Simulation summary

| compound | space group | case | theory | remark | result |
|---|---|---|---|---|---|
| interstitial F at the coincidence interface of Al-terminated θ-CuAl2(001) with Ta-terminated WC-type TaN(0001) | - | most stable site, one solute atom per 1.08 nm², matched at 3:15 surface cells, rotated by 15°, TaN strained by 0.1% and -3.7% | DFT-r2SCAN | an idealized interface, with no sites tried inside the TaN | shortest F–Al interatomic distance involving the solute 1.92 Å; fluorine solute atomic volume from Voronoi analysis 14.3 Å³ |
| clean β-Ga2O3(010) surface | - | surface O atom (bonded to Ga, and to C of the adsorbate; 0.4 Å above the adsorbate-free surface's top heavy atom) beside intact adsorbed hexafluoroacetylacetone (enol), 0.73 nm⁻² coverage | HSE06 ΔSCF on r2SCAN+rVV10 geometries | its lab check passed, but had no case like this; the surface is metastable, as it has a lower form; at best metastable, as a reacted form is lower; a bond of the surface opens | O 1s binding energy (referenced to the vacuum level of the adsorbate-free surface, calibrated to one measured line) 537.55 eV; O 1s chemical shift referenced to the substrate's own O 1s line 1.26 eV |
| (10-14) surface of FeCl2 | - | reaction Fe* + 2 Cl* + 2 CH4(g) → Fe vacancy + Fe(CH3)2(g) + 2 HCl(g) at a top Fe atom (originally bonded to 5 Cl), surface unit cell of 1.50 nm² | HSE06-D3(BJ)//r2SCAN+rVV10 | r2SCAN+rVV10 missed its lab check on which materials etch; includes a rearrangement of the surface; the vacancy's form may be peculiar to r2SCAN+rVV10 | overall ΔE per removed atom 7.74 eV |
| 4H-carborundum | - | complex of vanadium replacing Si and a C antisite on the Si site, 4H polytype, charge -1, C1 symmetry, local vibrational mode: the 2nd highest of 5 found about its light atoms, mostly of atoms other than the defect's C, in a phonon gap | DFT-r2SCAN | its lab check passed, but had no case like this; the defect has a further local mode, which wasn't calculated | harmonic frequency 706 cm-1; harmonic frequency calculated in the 96-atom host supercell with one k-point 704 cm-1; ω_harm (¹²C → ¹³C at the defect's C) 704 cm-1 |
| gaseous Cu(OAc) | - | name: (acetato)copper | G0W0@ωB97X-D3(BJ)//ωB97X-D3(BJ) | not checked against measurements | negative of the energy of occupied level 13 relative to vacuum, counted from the highest, degenerate levels grouped 23.6 eV; negative of the energy of occupied level 14 relative to vacuum, counted from the highest, degenerate levels grouped 29.4 eV; negative of the energy of occupied level 15 relative to vacuum, counted from the highest, degenerate levels grouped 32.4 eV |
| tetragonal silicon(IV) oxide | P41212, No. 92 | α-cristobalite, shear on (010) along [100], other stresses relaxed | DFT-r2SCAN | - | strain energy at 1.4% shear strain 0.2 meV atom⁻¹; strain energy at 3.5% shear strain 1.5 meV atom⁻¹; strain energy at 7% shear strain 6.0 meV atom⁻¹; strain energy at 10.5% shear strain 13.5 meV atom⁻¹; strain energy at 14% shear strain 23.9 meV atom⁻¹; strain energy at 17.5% shear strain 37.2 meV atom⁻¹ |
| one Sc interstitial in carbon-doped oxide (SiCOH) with a methyl-to-Si ratio of 1/3 | - | charge state q = 0, lowest-energy site per supercell, averaged over supercells | DFT-r2SCAN | the glass is a bond-switching model | QB(Sc) 2.07 e; total spin magnetic moment 1 μB |
| post-reaction complex of the ligand exchange Ti(CH3)Cl3 + AlI3 → Ti(CH3)Cl2I + AlClI2 in the gas phase | - | spin multiplicity 1 | ωB97X-D3(BJ) | - | distance between the Ti and Cl atoms whose bond is broken in the reaction 2.50 Å; MBO(Ti–Cl) for the bond broken during the reaction 0.57; distance between the Al and I atoms whose bond is broken in the reaction 4.60 Å; MBO(Al–I) for the bond broken during the reaction 0.00; Ti-I bond distance (bond that forms during the reaction) 2.49 Å; Mayer bond order (MBO) of the Ti–I bond created during the reaction 1.35 |
| hydroxylated α-Al2O3(1-102), with 4.1 terminal OH and 4.1 bridging OH per nm² | - | gain peak (mostly the bend of OH bonded to three Al; the highest in wavenumber of 3 such) in the infrared difference spectrum (after less before, reacting groups only, field normal to the surface, 20 cm-1 line width) of the step O-H* + HfCl4 → O-HfCl3* + HCl, 1.2 nm² cell | r2SCAN+rVV10 | such values missed their lab check in r2SCAN+rVV10; the product may have lower forms | harmonic vibrational frequency 1235 cm-1 |
| germanium | - | complex of a N substitutional and an Al substitutional, net magnetization 1 μB (q = -1), 0 μB (q = -2) | DFT-r2SCAN | one charge is never the lowest (negative U); such values missed their lab check | Franck–Condon shift dFC in charge state -1, from the geometry of charge state -2 0.25 eV; Huang–Rhys factor S for relaxation in charge state -1 from the geometry of charge state -2 16; ħΩ (charge -1, -1/-2 configuration coordinate) 16 meV; Franck–Condon shift dFC in charge state -2, from the geometry of charge state -1 0.21 eV; Huang–Rhys factor S for relaxation in charge state -2 from the geometry of charge state -1 15; ħΩ (charge -2, -1/-2 configuration coordinate) 14 meV |
| TiSi2 | Cmcm | C49 structure, axes a < c < b, in shear on (001) along [100], other stresses relaxed | DFT-r2SCAN | - | stiffness of the softest long-wavelength acoustic mode at a shear strain of 10.5% 74.6 GPa; stiffness of the softest long-wavelength acoustic mode at a shear strain of 14% 55.7 GPa |
| SiO2 on 4H-SiC(11-20) | - | Si atom (bonded to 3 O at 1.61 to 1.63 Å and 1 Si at 2.35 Å; 1.3 Å from the defect's centre; 4.8 Å into the amorphous SiO2 from the interface) at an O vacancy (charge 0; 4.4 Å into the amorphous SiO2 from the interface) in a stack | PBEsol ΔSCF on HSE06 geometries | atoms' shifts narrowly missed their lab check; one small model of the interface; the frozen core made Si's shifts 12% too large in test molecules | ΔBE (Si 2p, same atom, with defect minus without) -0.44 eV; initial-state component of the Si 2p CLS vs. the same atom in the defect-free cell -0.05 eV; screening part of the defect-induced Si 2p core-level shift (same atom, with vs. without the defect) -0.39 eV |
| Ir(acac)3(ads) on Ir(100) | - | acac: acetylacetonate | detailed balance with unit sticking on r2SCAN+rVV10//rev-vdW-DF2 | the same calculation in rev-vdW-DF2 missed its lab check on binding energies | base-10 logarithm of the desorption rate constant in s⁻¹ at 200 °C -19.4; base-10 logarithm of the desorption rate constant in s⁻¹ at 300 °C -12.1; base-10 logarithm of the desorption rate constant in s⁻¹ at 400 °C -7.0 |
| Al(CH3)2Cl adsorbate on Ni2Al3(10-11), Al-terminated | - | - | optB88-vdW//rev-vdW-DF2 | the same calculation in rev-vdW-DF2 missed its lab check | ΔE_ads (negative for stable adsorption) -1.76 eV; formation energy relative to Al(s), CH4(g), HCl(g) and H2(g) -1.83 eV |
| zinc-blende Si0.5Ge0.5 | - | Hg replacing Si, an ordered alloy, charge +1, spin 3/2, about Td symmetry, nucleus: Hg with 4 Ge at 2.59 to 2.60 Å, part of the defect and with the most spin | DFT-HSE06 | the ground state is unsure; probably depends on the cell's size; sensitive to the k-mesh | spin-up minus spin-down electron count in the atom's Voronoi cell 0.340 electrons; integrated s spin density inside the atomic PAW sphere -0.014 electrons; p-orbital spin population in the atom's PAW sphere 0.184 electrons; d contribution to the site's PAW-sphere spin magnetisation 0.034 electrons |
| cubic boron nitride | F-43m, No. 216 | Mn replacing B, μ_tot(q = +1) = 1 μB, μ_tot(q = 0) = 2 μB, q = 0 in a metastable atomic configuration | DFT-r2SCAN | a lower electronic state was found; such values missed their lab check | Franck–Condon shift dFC in charge state +1, from the geometry of charge state 0 0.66 eV; Huang–Rhys factor S for relaxation in charge state +1 from the geometry of charge state 0 12; ħΩ (charge +1, +1/0 configuration coordinate) 49 meV; Franck–Condon shift dFC in charge state 0, from the geometry of charge state +1 0.60 eV; Huang–Rhys factor S for relaxation in charge state 0 from the geometry of charge state +1 10; ħΩ (charge 0, +1/0 configuration coordinate) 48 meV |
| hexagonal lanthanum sesquioxide | P-3m1, No. 164 | complex of an O-site vacancy and Sr replacing La, charge 0, spin 1/2, on the O site with 6 La at a mean 2.73 Å, about Cs symmetry, nucleus: La with 6 O at 2.30 to 2.76 Å, 3.93 Å from the atom with the most spin, mean of 2 alike | DFT-HSE06 | the isotropic part lacks core polarization | ¹³⁹La isotropic hyperfine coupling constant 146 MHz; anisotropic HF constant b of ¹³⁹La (defined by A∥ = a + 2b) 22.2 MHz |
| polar orthorhombic (Pca21) Hf0.5Zr0.5O2 with Sc on 6.25% of the cation sites and H on 3.12% of the anion sites | - | zero external stress, single Hf15Zr15Sc2O62H2 SQS cell, concerted ferroelectric switching by O migration across the cation layers via Pbcm | DFT-r2SCAN | not checked against measurements | barrier height for polarization switching 152.3 meV per formula unit; energy of the switched state relative to the initial state, with the dopant sites unchanged 1.4 meV per formula unit; ½ΔP on switching, c-axis component 67.2 μC cm⁻² |
| HfO2(001) (monoclinic, aminated, 3.8 bridging NH2 + 3.8 bridging OH per nm²) | - | O atom (bonded to H and C; donating an H bond to O) of intact adsorbed hexafluoroacetylacetone (enol), 0.95 nm⁻² coverage | r2SCAN+rVV10 | the surface is metastable, as it has a lower form; at best metastable, as a reacted form is lower; a bond of the surface opens | O-H bond distance 1.00 Å; O-C bond distance 1.34 Å; H···O distance as donor D in D–H···O 1.67 Å; vertical offset Δz from the highest non-H atom of the pre-adsorption surface 2.5 Å |
| orthorhombic disilicon dinitride oxide | Cmc21, No. 36 | complex of P replacing Si and C replacing N, charge +1, spin 1/2, about C1 symmetry, nucleus: O with 2 Si at 1.62 to 1.63 Å, 2.82 Å from the atom with the most spin | DFT-HSE06 | - | ¹⁷O principal hyperfine coupling constant (smallest in magnitude) -1.68 MHz; ¹⁷O principal hyperfine coupling constant (middle by magnitude) -1.72 MHz; ¹⁷O A-tensor eigenvalue of largest magnitude -12.4 MHz; core contribution to the ¹⁷O Fermi contact term 2.70 MHz |
| cubic ordered In0.25Al0.75P | P-43m, No. 215 | interstitial Li atom, ordered compound, μi set to the pure elements | DFT-HSE06 | a lower state may be missing; not checked against measurements | formation energy (EF = Eg/2) -0.52 eV; stable charge state q at midgap EF 1 e; defect formation energy of the +1 charge state for EF at the valence band edge -1.72 eV |
| amorphous ternary oxide containing indium and zinc in a mole ratio of 2 to 1 | - | O atom (bonded to 3 In and 1 Zn; 3.34 Å from the defect) at an O vacancy (charge 0; the missing O was bonded to 3 In; nearest metals In at 1.9 Å, In at 2.0 Å, In at 2.5 Å, Zn at 3.0 Å and Zn at 3.1 Å) | HSE06 on r2SCAN geometries | such values missed their lab check; a learned potential made the glass | ¹⁷O C_Q 3.61 MHz |
| amorphous mixed oxide of indium, gallium and zinc in the atomic proportions 1:4:1 | - | O atom (bonded to 3 Ga; 2.94 Å from the defect) at an O vacancy holding two H (charge 0; as two H on metals; the missing O was bonded to 2 Ga and 1 Zn; nearest metals Ga at 1.8 Å, Ga at 2.4 Å, Zn at 2.6 Å, Ga at 3.0 Å and Ga at 3.6 Å) | DFT-r2SCAN | not checked against measurements; a learned potential made the glass; includes a lasting rearrangement of the glass; with the core hole its sign may differ | O 1s binding energy shift without final-state effects, relative to the O average in the defect-free film 0.11 eV; initial-state O 1s core-level binding energy shift relative to the same atom in the defect-free structure -0.47 eV |
| CH3OH(ads) → CH3O(ads) + H(ads) on Ru(10-15) at a C2H5 precoverage of 5.9 nm⁻² | - | 1.35 nm² surface supercell | optB88-vdW//rev-vdW-DF2 | the same calculation in rev-vdW-DF2 missed its lab check on clean surfaces' barriers; the layer has a lower arrangement that the search missed; the search may have missed a lower arrangement of the layer; any barrier to entering the layer is left out | transition-state energy relative to the gas-phase reactant 0.09 eV |
| SiO2 layer on Si(001) (model no. 3) | - | Si dangling bond (backed by three Si, a centre of the Pb family) with added O near the interface, 0.9 angstroms inside the silicon from interface 1 | DFT-HSE06 | one site in one model; the site was built around H, so may be tight; a lower structure may be missing; the passivant also bonds to other atoms; includes a wider rearrangement of the stack; its rebonding leaves an atom further out short of a bond; not checked against measurements | passivation energy relative to O2 molecules (negative if exothermic) with the Fermi level at Si midgap -4.67 eV; reaction energy for defect + H2O → passivated defect + H2 (negative if exothermic), Fermi level at midgap of Si -2.05 eV |
| tetragonal niobium trialuminide | I4/mmm, No. 139 | Pt diffusion via vacancies, occupying the Al lattice site, associated with a missing Al atom | optB86b-vdW on r2SCAN geometries | not checked against measurements; activation energies built on it missed their lab check | 3D migration barrier 2.05 eV; peak energy of the highest impurity–vacancy exchange step, measured from the most strongly bound impurity–vacancy pair 2.05 eV |
| reaction Mo((CH3)3CN)2Cl2* → Mo((CH3)3CN)Cl2* + (CH3)3CN* on Mo(110) precovered with 5.7 CH3 per nm² | - | 1.75 nm² surface supercell | harmonic transition-state theory on rev-vdW-DF2 | this method missed its lab check on clean surfaces' barriers; the barrier may be too high, as the path starts above the reactants' lowest state; may be too fast, as any rise to the separated fragments isn't counted | base-10 logarithm of the reaction probability per incident gas molecule at 300 °C, if not blocked by the layer 0.0 |
| amorphous In2O3 | - | In atom (bonded to 5 O; to 6 O without the defect; 2.68 Å from the defect) at an O vacancy (charge +2; the missing O was bonded to 4 In; nearest metals In at 2.1 Å, In at 2.3 Å, In at 2.6 Å, In at 2.7 Å and In at 3.3 Å) | DFT-r2SCAN | not checked against measurements; a learned potential made the glass; without the cell's charged background, about 0.2 eV higher per unit of positive charge; with the core hole its sign may differ | In 1s binding energy shift without final-state effects, relative to the In average in the defect-free film 0.33 eV; initial-state In 1s core-level binding energy shift relative to the same atom in the defect-free structure 0.39 eV |
| clean GaSb (110) | - | reaction Bi(CH3)3(g) → Bi(CH3)2* + CH3* (dissociative adsorption; Bi(CH3)2 goes to the Sb atom and CH3 to the Ga atom) at two bonded surface atoms (bare Ga and bare Sb), surface cell area 1.58 nm² | HSE06-D3(BJ)//r2SCAN+rVV10 | not checked against measurements | adsorption energy before reaction, E(adsorbed) − E(separated) -1.15 eV; reaction energy ΔE, separated reactants → product -1.90 eV |
| a 4-atom In cluster on θ-TaN(0001), with a full layer of NH in the places of the next N | - | lowest heaped or upright form | DFT-PBEsol | an idealized termination | d_min(In-In) in the cluster 3.08 Å; nearest-neighbour distance to surface N 2.26 Å; sum of the Bader charges of the cluster atoms 1.85 e; net Hirshfeld spin moment of the cluster 0.0 μB; binding energy of the cluster to the surface, relative to the free cluster in the same frozen geometry (positive if bound) 2.38 eV |
| the reaction Co(tmeda)Cl2* → Co(tmeda)Cl* + Cl* on Co/Si-terminated CoSi(100) precovered with 3.8 I per nm² | - | 1.56 nm² cell, tmeda: tetramethylethylenediamine | optB88-vdW//rev-vdW-DF2 | the same calculation in rev-vdW-DF2 missed its lab check on clean surfaces' barriers; the search may have missed a lower arrangement of the layer | activation energy from the adsorbed reactant 0.41 eV |
| CH3NH2 adsorbed on Al-terminated NiAl(100) | - | - | optB88-vdW//rev-vdW-DF2 | the same calculation in rev-vdW-DF2 missed its lab check | ΔE_ads (negative for stable adsorption) -1.49 eV; reaction energy to form it from the gases CH4, NH3 and H2 -0.46 eV |